Crystal & System & Functional & Core-level Cu 2p3/2 binding energy (from the Fermi level, calibrated to one measured line) [eV] & Core-level Cu 2p3/2 binding-energy shift (relative to the substrate's own line) [eV] & Initial-state part of the Cu 2p3/2 shift (relative to the substrate's own line) [eV] & Final-state (screening) part of the Cu 2p3/2 shift (relative to the substrate's own line) [eV] \\
\hline
bare Cu(111) & surface Cu atom (bonded to 9 Cu, and to C of the adsorbate; level with the adsorbate-free surface's top heavy atom) beside intact adsorbed HCHO, coverage 1.14 per nm² & r2SCAN ΔSCF on r2SCAN+rVV10 geometries & 932.95 & 0.15 & 0.33 & -0.18 \\